First-principles data

Within LDA, InAl2PAs2 (I-4m2) is found to have a mean electron mass of 0.11 electron masses.
Within GFN1-xTB (tight binding), BN (F4̄3m, cubic) is found to have a mean electron mass of 0.92 electron masses.
Within AM05, K₄H₃I (Pm3̄m, cubic) is found to have a mean electron mass of 0.53 electron masses.
rock-salt LiCl (Fm3̄m, cubic) was studied in WC, where its mean electron mass equals 0.46 electron masses.
Within r2SCAN, half-Heusler CoTiSb is found to have a mean electron mass of 2.02 electron masses.
wolframite-type TaInO₄ was studied in LDA, where its mean electron mass equals 1.02 electron masses.
Ca₂SeS (P4/mmm, tetragonal) was studied in PBEsol, where its mean electron mass equals 0.38 electron masses.
YGaN₂ (yttrium gallium nitride) (P3m1, trigonal) was studied in LDA, where its mean electron mass equals 0.16 electron masses.
InF₃ (indium fluoride) (R3̄c, rhombohedral) was studied in GLLB-SC, where its mean electron mass equals 0.58 electron masses.
KNa₃O₂ (potassium sodium oxide) (Pn3̄m, cubic) was studied in PBE, where its mean electron mass equals 0.33 electron masses.
Within PBEsol, MgZnSe2 (R3m) is found to have a mean electron mass of 0.13 electron masses.
Within GLLB-SC, rock-salt SrS (under biaxial strain of +3.6% in the (001) plane) (remark: doubtful) is found to have a mean electron mass of 0.47 electron masses.
Within r2SCAN, ScInN₂ (scandium indium nitride) (R3̄m, rhombohedral) is found to have a mean electron mass of 0.72 electron masses.
Al₂GaP₂N (I4̄m2, tetragonal) was studied in PBEsol, where its mean electron mass equals 0.11 electron masses.
Experiment gives unstrained ZnS (zincblende, F-43m) an electron mass of 0.3 m_e (298 K). Within PBE, sphalerite (ZnS) (under biaxial strain of -1.5% in the (001) plane) is found to have a mean electron mass of 0.18 electron masses.
Within WC, B₂AsSb (R3m, rhombohedral) is found to have a mean electron mass of 0.30 electron masses.